Simulation summary

iridium monoboride (space group P-6m2, #187); r2SCAN+rVV10; density: 15.77 g/cm³; energy above competing phases: 30 meV/atom; cohesive energy: 7.15 eV/atom; states at Fermi level: 0.41 per eV per atom
intermetallic ErRhIn5 (space group P4/mmm, #123); DFT-r2SCAN; density: 8.90 g/cm³; energy above competing phases: -21 meV/atom; states at Fermi level: 0.29 per eV per atom
titanium indium nitride (Ti3InN) (space group Pm-3m, #221); r2SCAN+rVV10; density: 6.18 g/cm³; energy above competing phases: 27 meV/atom; cohesive energy: 5.45 eV/atom; states at Fermi level: 0.45 per eV per atom; vs measured: density 6.15 g/cm³ (cubic, X-ray density)
IrTe2 (space group Pnma); DFT-r2SCAN; density: 10.10 g/cm³; energy above competing phases: 19 meV/atom; cohesive energy: 4.21 eV/atom; states at Fermi level: 0.27 per eV per atom; vs measured: IrTe2 (P-3m1): density 10.3 g/cm³ (X-ray density)